DFT results

Within DFT (PBEsol), a neutral vacancy on the rubidium sublattice (VRb) (4-fold site) in Rb4IrO4 [C2/m] (36-atom supercell) (remark: doubtful) is found to have a total spin moment ms of the cell of 5.069 μB and a maximum atom-resolved spin moment of 1.237 μB.
Within DFT (PBEsol), a neutral vacancy on the arsenic sublattice (VAs) (site 3 of 5) in In4Ga2PAs5 [Pm] (24-atom supercell) (remark: doubtful) is found to have a total spin moment ms of the cell of 0.405 μB and a maximum atom-resolved spin moment of 0.042 μB.
Ge substituting for P in H6PNO4 [I-42d] (1 in 4) was studied in DD-RSH-CAM, where its total spin moment ms of the cell equals 1 μB.
Within optB86b-vdW, Ru substituting for Ti in tetragonal PbTiO3 [P4mm] (1 in 8) is found to have a total spin moment ms of the cell of 2.001 μB and a maximum atom-resolved spin moment of 1.285 μB.
Within SCAN+rVV10, a sodium substitutional on tin (NaSn) in LiNbO3-type ZnSnO3 (doped with 12.5% sodium) is found to have a total spin moment ms of the cell of 3 μB and a maximum atom-resolved spin moment of 0.214 μB.
Within r2SCAN meta-GGA, an oxygen substitutional on fluorine (O(F)) (site 1 of 5) in NaHf2VF11 [C2/m] (1 in every 22 substituted) is found to have a total spin moment ms of the cell of 5 μB and a maximum atom-resolved spin moment of 2.049 μB.
A carbon substitutional on nitrogen (CN) (site 2 of 3) in In4N3P [Pm] (1 in every 12 substituted) was studied in BEEF-vdW (remark: doubtful), where its total spin moment ms of the cell equals 0.178 μB and its maximum atom-resolved spin moment equals 0.019 μB.
A neutral hydrogen interstitial (H(i)) in cubic CsVF3 (30-atom supercell) was studied in r²SCAN+rVV10, where its total spin moment ms of the cell equals 1 μB and its maximum atom-resolved spin moment equals 2.443 μB.